Computed values

Calculations on Y8Ir3Pd21 (Fm-3m) with r2SCAN yield an incompressibility of 144 GPa.
Calculations on BaCaCuH5 (No. 40) with r2SCAN+rVV10 yield a total magnetic moment per atom of 0.0 μ_B/atom.